Computed values

Crystal  Symmetry  Case  Theory  Result
Mn<sub>2</sub>GeBr<sub>6</sub>  No. 12  freestanding sheet, 1 layer  rVV10  theoretical band gap 1.62 eV
Nb<sub>3</sub>Mo<sub>3</sub>CuAl intermetallic  No. 146  Pt replacing Cu, 1 in 4  r2SCAN+SOC  density of states N(E) averaged over approximately E<sub>F</sub> ± 0.4 eV 0.978 states/eV per atom